[PET-OMat-S (machine-learned potential)] Ga3Ti [Pm-3m, cubic], (111)-oriented surface, thickness t = 6.8 Å: surface formation energy = 0.69 J/m²
[rSCAN] HfMgB4 [Pmmm, orthorhombic] (remark: doubtful: it includes the strain energy of another functional's geometry): formation enthalpy = -0.61 eV per atom
[PBEsol] FeNi [Fmmm, orthorhombic], Cu_Ni center (next to 7 Fe and 5 Ni), Cu doping level: 25%: lattice parameter a = 4.969 Å, unit-cell edge length b = 6.988 Å, unit-cell parameter c = 10.04 Å, average distance from the impurity site to the 12 nearest atoms = 2.486 Å, volume change per atom = 0.840 %
[LDA] YNaS2 [R-3m, rhombohedral]: reciprocal of the direction-averaged inverse hole effective mass = 0.525 m0
[PBE] CuPt-ordered GaAs0.5Sb0.5, (11-20)-oriented surface, thickness t = 6.2 Å: VBM depth below vacuum = 4.64 eV
[PBE] rock-salt MgS [Fm-3m], (001) surface, 7.8 Å film: avg. NN distance rNN = 2.561 Å, height difference between the highest and lowest nuclei in the film = 5.356 Å, minimum interatomic distance = 2.506 Å
[r2SCAN] Ga4CdAs4S [R3m, rhombohedral], (11-20)-oriented surface, thickness t = 6.0 Å: VBM depth below vacuum = 5.40 eV
[PBE] zinc-blende ZnTe: highest zone-center phonon frequency of the computed cell = 167.9 cm-1